{"compound": "LaMnSiB3", "space_group": "I4/mmm", "system": "(114) surface plane", "method": "r2SCAN", "surface energy γ [J/m2]": 1.40}